Calculations on calcium magnesium boride (CaMgB8) (Pmn2_1, No. 31) with r2SCAN meta-GGA yield a formation energy of -0.26 eV atom⁻¹.
Calculations on a neutral B vacancy (V(B)) in BSF (P2_1/m, No. 11) (24-atom simulation cell, with respect to the elemental phases) with rVV10 yield a formation enthalpy of 3.86 eV.
Calculations on strontium tin selenide (SrSn2Se3) (P-3m1, No. 164) with HSE06 hybrid DFT yield an electron effective mass of 0.19 m_0.
Calculations on NaAgZnCdIn2S6 (Pm, No. 6) with DFT (PBEsol) yield a bulk modulus B0 of 54 GPa.
Calculations on the (100) surface of MoNi8 (I4/mmm) (3.7 Å film) with r2SCAN meta-GGA yield a net spin moment of 0.46 μ_B/atom.
With HSE06 hybrid DFT, we obtain for Sb at the Si position (Sb(Si)) in Pd3Ni3GeSi2 (P31m, No. 157) (substitution level 1/6) a DOS near EF (about ±0.4 eV) of 0.168 states/eV per atom.
Calculations on the (110) surface plane of zirconium tantalum carbide (ZrTaC) (C2/m, No. 12) (6.1 Å thick) with AM05 yield a work function of 2.47 eV.
Calculations on the (11-20) surface of Cd2ZnSe3 (P3m1) (10.5 Å film) with HSE06 hybrid DFT yield an E_vac − E_CBM of 3.99 eV.
Calculations on the Zr-Ta-Ir compound ZrTaIr6 (P4/mmm, No. 123) with DFT-LDA yield a DOS near EF (about ±0.4 eV) of 0.542 states/eV per atom.
With HSE12s, we obtain for the (110) surface of Mg4La5Al (P4/mmm) (10.9 Å film) (remark: doubtful: it includes the strain energy of another functional's geometry) a surface energy γ of 0.83 J m⁻².
Calculations on titanium cadmium phosphide (Ti6Cd2P) (P-62m, No. 189) with PBEsol+DMFT yield a largest persistent d-electron local moment in the paramagnet of 0.347 μ_B, a largest instantaneous d-shell magnetic moment of 1.734 μ_B and a mass enhancement m*/m of 1.298.
With r2SCAN meta-GGA, we obtain for the (001) surface plane of lanthanum aluminum oxide (LaAl3O6) (C2/c, No. 15) (10.9 Å thick) an ionization potential of 6.12 eV.
With DFT-LDA, we obtain for a neutral Pd vacancy (site 1 of 4) in HfPd9Sn2 (P4/mmm) (24-atom cell, from the pure elements) (remark: doubtful: it includes the strain energy of another functional's geometry) a formation enthalpy of 2.61 eV.
Calculations on Ga at the Sn position (Ga(Sn)) in ScCuSnSe2Te (Cmcm, No. 63) (substitution level 1/6) with BEEF-vdW (remark: doubtful: it includes the strain energy of another functional's geometry) yield a substitution energy E_sub of -0.10 eV.
With r2SCAN meta-GGA, we obtain for Sn substituting for Bi in Pt2BiTe3 (P-3m1) (1 in 6) a DOS near EF (about ±0.4 eV) of 0.395 states/eV per atom.
With DFT (PBEsol), we obtain for the (001) surface plane of ordered Sn0.25Ge0.75 (Cmcm, No. 63) (d_slab = 6.3 Å, hydrogen termination) an E_vac − E_CBM of 3.56 eV.